Calculated properties

## gas-phase dissociative electron attachment e⁻ + Pd(OH)(Me-amd) → Pd(Me-amd)⁻ (rearranged) + OH, Me-amd: N,N'-dimethylacetamidinato
B2GP-PLYP-D3(BJ)//ωB97X-D3(BJ) results
remark: not checked against measurements
thermochemical threshold at 0 K: 1.62 eV

## oxygen-doped 4H-SiC (P6_3mc) containing 1.3×10²¹ cm⁻³ of substitutional O_C (2.78% of that sublattice), periodic neutral impurity centers of C_1h symmetry, pseudo-cubic site with a first shell of 4 Si, pristine r2SCAN lattice vectors, non-SOC calculation
HSE06 on r²SCAN geometries results
remark: not checked against measurements; another form is close in energy, and other methods may prefer it; one dopant per cell can't show mixed charge states
host-band free-carrier density normalised to the dopant density: 0.00

## ordered In0.25Al0.75P in #215, lithium in an interstitial position, ordered compound, μ_i set to the pure elements
rev-vdW-DF2 with HSE06 band edges results
remark: a lower state may be missing; not checked against measurements
defect formation energy at mid-gap: -0.48 eV
stable charge state q at midgap E_F: 1 e

## anatase TiO2 in I41/amd, Y on Ti's site, charge 0, spin 1/2, about C2v symmetry, nucleus: Y with 6 O at 2.12 to 2.33 Å, part of the defect, 2.33 Å from the atom with the most spin
r²SCAN on HSE06 geometries results
remark: a lower, rearranged state exists; the isotropic part lacks core polarization
isotropic HFCC of ⁸⁹Y: 4.99 MHz
⁸⁹Y uniaxial hyperfine constant (A∥ − a_iso)/2: -0.53 MHz

## ZrO2:La,Nb (6.25 and 6.25 cat%, respectively) in the monoclinic P21/c phase, ε_xx = ε_yy = +2% referred to the polar phase's (001) plane, this phase's own lowest-energy orientation, one SQS realization, Zr28La2Nb2O64
HSE06 on r²SCAN+rVV10 geometries results
remark: not checked against measurements
E_HOMO − E_HOMO(polar Pca2_1 film), anion-aligned: 0.02 eV
ΔE_CBM vs polar Pca21 film (anion alignment): -0.10 eV

## AlF3 (bulk) in R-3c, etch reaction AlF3(s) + Htfac(g) → AlF2(tfac)(g) + HF(g) (tfac = trifluoroacetylacetonate)
rev-vdW-DF2//r²SCAN+rVV10 results
remark: only r2SCAN+rVV10 has a lab check's verdict
net reaction energy per atom removed: 1.95 eV

## amorphous indium gallium zinc oxide with an atomic ratio of In:Ga:Zn = 5:1:6, O atom (bonded to 1 In and 2 Zn; to 2 In and 2 Zn without the defect; 3.64 Å from the defect) at an O vacancy holding one H (charge -1; as H on metal; the missing O was bonded to 3 In and 1 Zn; nearest metals Zn at 1.7 Å, In at 1.9 Å, In at 2.7 Å, Zn at 3.1 Å and In at 3.2 Å)
DFT-r2SCAN results
remark: not checked against measurements; a learned potential made the glass; metals trap two of the electrons, and in HSE06 such forms are almost never as stable as charge +1; without the cell's charged background, about 0.2 eV higher per unit of positive charge; with the core hole its sign may differ
initial-state contribution to the O 1s binding energy shift from the average over O atoms in the defect-free film: -0.81 eV
O 1s BE shift (initial state only, same atom, defective minus pristine): -0.54 eV

## distorted cubic TaN(100) without adsorbates, C atom (bonded to 3 H and C; one of 4 alike) of intact adsorbed SiH2(NEt2)2, coverage = 0.65/nm2
r²SCAN ΔSCF on r²SCAN+rVV10 geometries results
remark: not checked against measurements; the thin slab distorts; the surface is metastable, as it has a lower form; the slab is probably too thin, so it may be 0.4 eV off; the hole is probably overscreened in this small cell
core-level C 1s binding-energy shift (relative to C bonded to 3 H and C in gaseous SiH2(NEt2)2, after adding the adsorbate-free surface's work function): -0.47 eV
final-state (screening) part of the C 1s shift (relative to C bonded to 3 H and C in gaseous SiH2(NEt2)2, after adding the adsorbate-free surface's work function): -1.44 eV